formula & symmetry & case & method & largest La–ligand distance in the first coordination shell [Å] & lattice strain perpendicular to the (001) planes [%] \\
\hline
La2TiO5 & Pnma & +1% biaxial strain in the (001) plane & PBEsol & 2.546 & -1.284 \\
LaMnCo & Imma & -3% biaxial strain in the (001) plane & PBE & 3.261 & 3.908 \\